With optB88-vdW, we obtain for the (010) surface plane of SrLaIr$_2$Ge$_4$ (Amm2, no. 38) (film thickness 6.6 Å) (remark: doubtful: it includes the strain energy of another functional's geometry) a surface energy γ of 1.31 J/m2.